Computed values

## alpha-KB₃H₈
HSEsol results
calculated widest gap in the density of states around E_F: 7.070 eV
calculated energy gap between occupied and unoccupied states: 7.070 eV

## Ti₅Ru₃ in P4/mmm, (110)-oriented surface, 4.3 Å film
r²SCAN+SOC results
remark: doubtful: it includes the strain energy of another functional's geometry
surface energy per unit area: 2.33 J/m²

## HfZr₂N in Immm
TM results
remark: doubtful: it includes the strain energy of another functional's geometry
formation energy from the elements: -1.00 eV/atom

## YSi2 in P6/mmm, Mg substituting for Si, 1 in 16
WC results
remark: doubtful: it includes the strain energy of another functional's geometry
ΔE_sub: 0.23 eV

## BaAu₂SnSb in I4̄m2
r²SCAN results
electronic density of states near the Fermi level (within about 0.2 eV): 0.341 states/eV per atom

## TaNbPd in P4/nmm, (100) surface, 6.5 Å film
HSEsol+SOC results
calculated band-gap energy: 0.00 eV

## Ti₂TaSi₆ in C222
HSE03 results
electronic density of states near the Fermi level (within about 0.2 eV): 0.247 states/eV per atom

## Sc₆PtSe₂ in P6̄2m, (101̄0)-oriented surface, 12.9 Å film
MS-B86bl results
electronic density of states near the Fermi level (within about 0.2 eV): 1.028 states/eV per atom